First-principles data

monoclinic GaAl7N8 (gallium aluminum nitride) (Cm), palladium at the gallium position (Pd_Ga), ordered phase of the alloy by DD-RSH-CAM => photoluminescence linewidth at 300 K for recombination of a conduction-band electron with the defect in charge state 0 0.55 eV
cubic Zn4SeS3 (P-43m), platinum interstitial defect (Pt_i), ordered phase of the alloy by HSE06 (remark: a lower state may be missing; a charge may not be stable; this method missed its lab check on levels) => photoluminescence linewidth at 300 K for recombination of a conduction-band electron with the defect in charge state +1 0.33 eV
yttrium aluminum garnet (Y3Al5O12), rhenium at the aluminum position (Re_Al), site 16a, first coordination shell 6 × O, average site–O distance 1.92 Å by DD-RSH-CAM => photoluminescence linewidth at 300 K for recombination of a conduction-band electron with the defect in charge state +2 0.83 eV
cubic InAl3As4 (indium aluminum arsenide) (P-43m), platinum at the aluminum position (Pt_Al), ordered phase of the alloy by HSE06 => photoluminescence linewidth at 300 K for recombination of a conduction-band electron with the defect in charge state 0 0.23 eV
ferroelectric LN (R3c), barium at the lithium position (Ba_Li) by DD-RSH-CAM (remark: this method missed its lab check on levels) => emission FWHM at 300 K for hole capture in charge state 0 0.74 eV